Simulation summary

crystal  symmetry  system  method  relative energy vs. the Imm2 polymorph [meV atom⁻¹]
ZnSiO3 (zinc metasilicate)  Imm2  space group Cm before optimization  PBEsol  0.020